{"compound": "clean Si(001)-(2×1)", "system": "reaction SiH3CH3(g) → SiH2CH3* + H* (dissociative adsorption; SiH2CH3 goes to the P atom and H to the Si atom) at the two atoms of one dimer (bare Si and bare P), surface cell area 2.36 nm²", "method": "r2SCAN+rVV10", "transition-state interatomic distance of the Si–P bond made in the reaction [Å]": 2.78, "transition-state interatomic distance of the H–Si bond made in the reaction [Å]": 1.59, "TS bond length of the Si–H bond that is cleaved [Å]": 1.75, "lower bound on ν_imag at the transition state [cm⁻¹]": 151}